Simulation summary

r2SCAN predicts that the Ba2Hf3O8 (31-1) surface (#12) (outermost layer O, subsurface O and Hf, from the bulk band edges) has a VBM depth below vacuum of 6.16 eV.
r2SCAN predicts that the (110) surface of Sr2Fe3O3Se2 (Pbam) (ending in SrSe over O, from the bulk band edges) has an EA of 2.12 eV.
r2SCAN predicts that Cu3AsS4 (I-42m) has a nearest-neighbour bond length d(As–S) of 2.26 angstrom and a nearest-neighbour bond length d(Cu–S) of 2.27 angstrom.
r2SCAN with HSE06 band edges gives As(Al) in CuAu-I GaAlAs2 a zero-phonon energy for hole capture at a centre of charge 0 of 0.96 eV, a Franck-Condon shift dFC for capture of a hole by a center of charge 0 of 0.12 eV, an average phonon energy for hole capture in charge state 0 of 29 meV, a lower-bound estimate of the Huang–Rhys parameter S for hole trapping in charge state 0 of 4.3, a classical activation energy for non-radiative capture of a hole by the defect with charge 0 of 1.39 eV and a luminescence peak if a centre of charge 0 captures a hole radiatively of 0.83 eV.
r2SCAN+rVV10 predicts that RbReO2F4 (#113) has a computed energy band gap of an isolated layer of 3.80 eV and a computed single-layer band gap including spin-orbit interaction of 3.72 eV.
r2SCAN with HSE06 band edges predicts that interstitial As in quartz-type BAsO4 (P3121) (in the growth that favours it most) (remark: further charges may be stable) has a defect formation energy at mid-gap of 5.38 eV.
HSE06 gives the (V(Si)–H(i)) defect complex in 4H-SiC (#186) (remark: v_Si–H_i can rearrange into a lower defect; v_Si(-4) may not be converged; v_Si can rearrange into a lower defect) a pairing energy for Fermi energy at the conduction band edge (energy released on pairing) of 3.15 eV.
HSE06 predicts that O vacancy in MgTe2O5 (Pbcn) (site 8d at 0.19 0.21 0.18) (remark: further charges may be stable) has a (2+/0) thermodynamic transition level above the valence band edge of 1.21 eV and a (2+/0) thermodynamic transition level below the conduction band edge of 2.15 eV.
r2SCAN+rVV10 with HSE06 band edges gives V(Mg) in Mg2Sn2As3P (#5) (in the growth that favours it most) a defect formation energy at mid-gap of 2.28 eV.
HSE06 gives interstitial O in ZnSc2O4 (Fd-3m) a (+/0) thermodynamic transition level above the valence band edge of 1.13 eV, a (+/0) thermodynamic transition level below the conduction band edge of 3.75 eV, a (0/2-) thermodynamic transition level above the valence band edge of 3.27 eV and a (0/2-) thermodynamic transition level below the conduction band edge of 1.61 eV.
r2SCAN with HSE06 band edges predicts that an antimony antisite on the samarium site in double perovskite Sr$_{2}$SmSbO$_{6}$ (remark: further charges may be stable; 4f levels left out) has a (2+/0) thermodynamic transition level above the valence band edge of 2.99 eV and a (2+/0) thermodynamic transition level below the conduction band edge of 2.64 eV.
r2SCAN with HSE06 band edges predicts that Eu on Cu's site in Cu2AlBSe4 (I-4) (site 2c at 0 0.5 0.25, in the growth that favours it most) (remark: further charges may be stable) has a defect formation energy at mid-gap of 3.12 eV.